Computed values

1. gas-phase dissociative ionization e⁻ + LaCl3(NHMe2) → LaCl3⁺ + HNMe2 + 2 e⁻: r²SCAN-D4//ωB97X-D3(BJ) (remark: not checked against measurements) 0 K thermochemical threshold energy 11.26 eV
2. Si vacancy with added 2 H near the interface of SiO2 on Si(001) (model 3), 3.4 Å into the Si from interface 1: HSE06 (remark: one site in one model; a nearby site is lower; a lower state of another sort isn't counted; includes a wider rearrangement of the stack; not checked against measurements) ΔE_pass (molecular H2 reference, EF at Si midgap, negative if exothermic) -1.28 eV
3. monoclinic HfO2 in P21/c, Ti on Hf's site next to interstitial O, charge -2, on the O site with 3 Hf at 2.04 to 2.14 Å, atom: O with 3 Hf at 2.06 to 2.22 Å and 5 O at 2.36 to 2.60 Å, part of the defect: r²SCAN ΔSCF (remark: such values missed their lab check) O 1s binding energy minus its site-averaged value in the defect-free lattice -1.42 eV, initial-state component of the O 1s XPS chemical shift, referenced to the mean of all oxygen sites in the defect-free crystal -1.23 eV, screening contribution to the O 1s binding-energy shift vs. the oxygen site average in the pristine crystal -0.19 eV
4. freestanding 2H-phase MoS2 monolayer with one S atom replaced by Cl under 2% in-plane biaxial compression: dielectric-dependent range-separated hybrid r²SCAN (remark: such values missed their lab check) transition level ε(+/0) measured from the VBM 1.70 eV, transition level ε(+/0) measured down from the CBM 1.31 eV, (+1/0) charge transition level relative to the vacuum level -4.87 eV, transition level ε(0/−) measured from the VBM 2.63 eV, transition level ε(0/−) measured down from the CBM 0.38 eV, (0/-1) charge transition level relative to the vacuum level -3.95 eV
5. Σ35 (513)[11-2] symmetric tilt grain boundary in fcc Cu: RPBE (remark: the same calculation in r2SCAN missed its lab check) grain boundary energy 0.644 J/m^2
6. Σ43 (335)[1-10] symmetric tilt grain boundary in CsCl-type RhAl: PBEsol (remark: not checked against measurements) work of separation, W_sep 3.48 J/m^2
7. a-InGaZnO4, O atom (bonded to 1 In and 2 Ga; 3.41 Å from the defect) at an O vacancy (charge +2; the missing O was bonded to 2 Ga and 1 Zn; nearest metals Ga at 2.3 Å, Zn at 2.6 Å, Ga at 3.0 Å, Ga at 3.4 Å and Zn at 3.4 Å): HSE06 on r²SCAN geometries (remark: such values missed their lab check; a learned potential made the glass) C_Q(¹⁷O) 3.96 MHz
8. N on O's site in amorphous In-Ga oxide (In:Ga = 1:1), at an O site originally bonded to Ga at 1.98 Å, Ga at 2.04 Å, In at 2.16 Å, In at 2.54 Å: r2SCAN (remark: a learned potential made the glass; not checked against measurements, and a related check on crystals missed; a single hole may be bound too weakly; one site in one model) transition level ε(+/0) measured down from the CBM 0.37 eV, transition level ε(0/−) measured down from the CBM 0.89 eV, transition level ε(+/0) measured from the VBM 1.16 eV, transition level ε(0/−) measured from the VBM 0.65 eV
9. diamond cubic Si in Fd-3m, Cu on Si's site, net spin 1 μB at charge 0 and 0 μB at charge -1: HISS (remark: the spin is unsure; a lower electronic state was found; such values missed their lab check) reorganization energy in charge state 0, from the optimized geometry of charge state -1 0.24 eV, Huang–Rhys factor S for relaxation in charge state 0 from the geometry of charge state -1 14, energy of the effective phonon mode at charge 0, 1D configuration coordinate for the 0/-1 transition 17 meV, reorganization energy in charge state -1, from the optimized geometry of charge state 0 0.46 eV, Huang–Rhys factor S for relaxation in charge state -1 from the geometry of charge state 0 22, energy of the effective phonon mode at charge -1, 1D configuration coordinate for the 0/-1 transition 21 meV
10. single Rh atom on freestanding 1H-MoTe2 monolayer with one Te vacancy in the top Te layer: rev-vdW-DF2 on r²SCAN+rVV10 geometries (remark: not checked against measurements; from below, a trap on the path costs more to leave) permeation barrier through the sheet from the upper side, relative to the adsorption site where the atom lands 2.60 eV, through-sheet diffusion barrier from below, starting at the landing site 0.37 eV
11. a-InGaZnO (In:Ga:Zn = 1:3:6), O atom (bonded to 2 Ga and 2 Zn; 2.66 Å from the defect) at an O vacancy (charge 0; the missing O was bonded to 2 Ga and 1 Zn; nearest metals Ga at 1.3 Å, Ga at 1.7 Å, Zn at 2.3 Å, Ga at 3.1 Å and Zn at 3.1 Å): LAK on r²SCAN geometries (remark: such values missed their lab check; a learned potential made the glass) C_Q(¹⁷O) -1.73 MHz
12. single Cu adatom on one pseudomorphic layer of W grown on Ru(0001): transition-state theory on RPBE with r²SCAN+rVV10's prefactor (remark: not checked against measurements; the added element's arrangement is assumed; only a scale, as the barrier is under 3 kT) rate constant k_hop(100 °C) per path, easiest direction 1.1e+11 s⁻¹, rate constant k_hop(250 °C) per path, easiest direction 2.5e+11 s⁻¹, rate constant k_hop(400 °C) per path, easiest direction 3.9e+11 s⁻¹
13. wurtzite AlN with Lu on 16.7% of the cation sites, (0001) film at -1% biaxial strain, one quasi-random Al40Lu8N48 cell: r²SCAN+rVV10 (Z*11 + Z*22)/2 of Al, mean, with axis 3 along c 2.58 e, mean Born effective charge of aluminum parallel to the c axis 2.70 e, (Z*11 + Z*22)/2 of Lu, mean, with axis 3 along c 2.86 e, mean Born effective charge of lutetium parallel to the c axis 3.11 e, (Z*11 + Z*22)/2 of N, mean, with axis 3 along c -2.63 e, mean Born effective charge of nitrogen parallel to the c axis -2.77 e
14. amorphous gallium-zinc oxide (1:1 Ga:Zn), Ga atom (bonded to 4 O at 1.83 to 1.88 Å), defect-free, quenched sample 1: r²SCAN with semicore states (remark: such values missed their lab check; a learned potential made the glass) C_Q(⁷¹Ga) 22.2 MHz
15. molybdenum silicide MoSi2 in No. 139, Pt_i migration: r2SCAN (remark: not checked against measurements) Em in the (001) plane 3.35 eV, upper bound on the barrier to 3D long-range migration, Em 4.01 eV
16. isolated system of one neutral gallium atom and one neutral niobium atom, lowest electronic state found, head-on collision, by centre-of-mass energy: scalar-relativistic MP2 (remark: not checked against measurements) distance of closest approach at 30 eV 1.353 Å, distance of closest approach at 100 eV 1.076 Å, distance of closest approach at 300 eV 0.832 Å, distance of closest approach at 1000 eV 0.612 Å
17. gaseous IrF2Cl2, name: dichlorodifluoroiridium: PBE0-D3(BJ)//ωB97X-D3(BJ) (remark: not checked against measurements) VIE 11.25 eV, vertical EA 4.17 eV, AEA 4.32 eV, anion vertical detachment energy 4.53 eV
18. Mo in Im-3m, step along [001] on the (110) surface, unreconstructed, one layer high, from the vicinal (750) surface with terraces 13.3 Å wide, for the Mo atom with 8 neighbours within 3.25 Å: PBEsol outward displacement from the bulk position normal to the vicinal surface -0.19 Å, average relative bond-length change Δd/d_bulk -3.4 %, occupied d-band center relative to the Fermi level -2.17 eV
19. bare (0001) surface of α-Al2O3, C atom (bonded to N and 2 C; C-N 1.35 Å, C-C 1.40 to 1.41 Å) of intact adsorbed benzotriazole, coverage 0.73 per nm²: r²SCAN ΔSCF on r²SCAN+rVV10 geometries (remark: its lab check passed, but had no case like this) BE(C 1s) relative to E_vac of the surface prior to adsorption (single-line experimental calibration) 291.30 eV
20. bare W(110), HfCl4 adsorbed on a full inhibitor layer of trimethylamine (bound by NMe3 → C3H8N* + ½ H2; 3.4 per nm²), less one molecule per cell,, 1.48 nm² cell, gas at 10 Pa: transition-state theory on r²SCAN+rVV10 (remark: not checked against measurements; with estimated vibrations) log10 θeq of the intact molecule at 250 °C, neglecting reactions -8.1
21. short-circuited capacitor of tetragonal P4mm BaTiO3(001) with Rh-terminated RhAl(001) electrodes, 16 cation planes thick, ending in TiO2 below and BaO above, CsCl-type RhAl strained to fit the film, abrupt single-domain model, polarized toward the top interface, reached by spontaneous reversal from the opposite polarity: r²SCAN+rVV10 (remark: not checked against measurements; the electrode is strained by up to 5.7%) zero-field polarization along the film normal for the mid-film geometry 35.4 μC cm⁻², electric displacement field at the center of the film 35.6 μC cm⁻², out-of-plane strain at the film centre with respect to bulk constrained to the same in-plane lattice 0.0 %
22. zinc blende Al0.67Sc0.33N with Ga on 8.33% of the cation sites, stress-free, one quasi-random Al28Sc16Ga4N48 cell: r²SCAN+rVV10 (remark: not checked against measurements) total energy difference with respect to the wurtzite phase 96.3 meV per formula unit
23. quartz (O2Si) in No. 154, B in an interstitial position (B_i), in its lowest form at each charge: HSE06 (remark: a doubtful state; not checked against measurements) minimum eigenvalue of the elastic dipole tensor P(q = +3), electron chemical potential at the VBM (positive for a defect that expands the host) -3.1 eV, intermediate principal double-force moment of the defect (elastic dipole, positive = expansive), charge +3, Fermi level at the top of the valence band -2.3 eV, highest principal component of the elastic dipole tensor, P_max (charge state +3, Fermi level at the valence band maximum, positive for expansion of the host) -1.8 eV
24. the third transition state in the aqueous cleavage of the Si-N bond of SiH(NH2)2-NHSiH3 (a cluster model of hydrogen-rich nitride or polysilazane) by acid hydrolysis with H3O⁺, 3 further explicit waters, etchant at 1 mol/L, associative path; at this point: 2 H transfers: B3LYP-D4/C-PCM length of the Si–N bond to the leaving group 1.738 Å, magnitude of the imaginary frequency ν‡ 379 cm^-1
25. wet-etch step in which HF in water breaks the Ge-Si bond of the SiGe cluster model GeH(SiH3)F-SiH3, 3 further explicit waters, etchant at 1 mol/L, associative path: PBE0-D3(BJ)/SMD//B3LYP-D4 (remark: this method missed its lab check; ωB97M-V's barriers for Ge and SiGe are far above those from measured etch rates) Gibbs energy of activation at 25 °C taken as the largest increase from the reactants or any preceding minimum 154.2 kJ mol⁻¹, log10(k_Eyring/s⁻¹) per bond at 25 °C with 1 mol/L etchant -14.2
26. surface decomposition of MoI2* to MoI* + I* on the Si termination of Mo3Si(110): optB88-vdW//rev-vdW-DF2 (remark: this method puts whole depositions too far uphill) ΔE of reaction with adsorbates at infinite separation 0.45 eV
27. entrance-channel complex of the gas-phase Si(OCH3)4 + AlH3 → SiH(OCH3)3 + AlH2(CH3O) exchange reaction, singlet: ωB97X-D3(BJ) length of the Si–O bond that is cleaved in the reaction 1.68 Å, Si-O MBO (bond broken on reaction) 0.94, length of the Al–H bond that is cleaved in the reaction 1.60 Å, Al-H MBO (bond broken on reaction) 0.93, r(Si–H) for the bond made in the reaction 3.11 Å, Mayer bond order of the new Si–H bond made by the reaction 0.03
28. T-phase (P4mm) PbTiO3 (001) layer between two grounded Pt (001) contacts, 25 cation planes thick, ending in PbO, fcc Pt strained to fit the film, abrupt single-domain model: PBEsol with a finer k-mesh on r²SCAN+rVV10 geometries (remark: the same calculation in r2SCAN+rVV10 missed its lab check; includes any change in the interface's bonding) switching-induced shift of the electron injection barrier (P away from minus toward the electrode) 0.33 eV
29. Co/Si-terminated CoSi(100) with adsorbed CH3CH2CH2CH: RPBE//rev-vdW-DF2 (remark: the same calculation in rev-vdW-DF2 missed its lab check) ΔEf [CH4(g)/H2(g) reference] 3.62 eV
30. MoO2I2 + HI → MoO(OH)I3 (addition, gas phase): CCSD(T)//ωB97X-D3(BJ) (remark: not checked against measurements) enthalpy change from reactants to products at 298 K 9.9 kJ mol⁻¹
31. the gas-phase reaction As(OH)3 → As(OH)2 + OH: a collision-limit estimate on r²SCAN-D4//PBE0-D3(BJ) (remark: not checked against measurements) upper-limit estimate of log10(k∞ / s⁻¹) at T = 200 °C -22.6, upper-limit estimate of log10(k∞ / s⁻¹) at T = 300 °C -15.5, upper-limit estimate of log10(k∞ / s⁻¹) at T = 400 °C -10.5
32. a shorted capacitor of tetragonal (P4mm) KNbO3 (001) between TiN(001) electrodes, 17 cation planes thick, ending in NbO2, rock-salt TiN strained to fit the film, abrupt single-domain model: TASK on r²SCAN+rVV10 geometries (remark: the same calculation in r2SCAN+rVV10 missed its lab check; the electrode is strained by up to 6.0%; sensitive to the k-mesh; carriers spilled into the film in r2SCAN+rVV10, so barriers and fields reflect a pinned band edge, not the interface; includes any change in the interface's bonding) switching-induced shift of the electron injection barrier (P away from minus toward the electrode) 0.04 eV